Within r2SCAN+rVV10, CuGa3(NO2)4(NO3)16 (C2) is found to have a formation energy from the elements of -0.42 eV per atom. chalcopyrite-type CuPN₂ (non-spin-polarized) was studied in r2SCAN, where its formation energy from the elements equals -0.27 eV per atom. Zr₈N₈HI₈ (#25) was studied in r2SCAN+rVV10, where its formation energy from the elements equals -1.55 eV per atom. Ru₃Ge (#123) was studied in r2SCAN, where its formation energy from the elements equals 0.03 eV per atom.